[r²SCAN ΔSCF on r²SCAN+rVV10 geometries] clean RuAl(110), surface Ru atom (bonded to 6 Al and 4 Ru, and to 2 C and Ru of the adsorbate; 0.3 Å above the adsorbate-free surface's top heavy atom; one of 2 alike) beside intact adsorbed (2,4-dimethylpentadienyl)(ethylcyclopentadienyl)ruthenium, adsorbed at a surface density of 1.00 × 10¹⁴ per cm² (remark: its lab check passed, but had no case like this; partly dissociated, with a bond stretched by over 18%): Ru 3d5/2 chemical shift referenced to the substrate's own Ru 3d5/2 line = 0.55 eV, initial-state term of ΔEB(Ru 3d5/2) relative to the substrate line = 0.60 eV, final-state term of ΔEB(Ru 3d5/2) relative to the substrate peak = -0.05 eV